DFT results

Task: estimate the DFT-PBEsol result for CdCrSe2 (cadmium chromium selenide) (R3m) (+1% [11-20] uniaxial strain).
Answer: magnetic moment per atom 1.00 μB per atom

Task: estimate the DFT-r2SCAN result for TaTi2VO8 (tantalum titanium vanadium oxide) (Cm).
Answer: magnetic moment per atom 0.17 μB per atom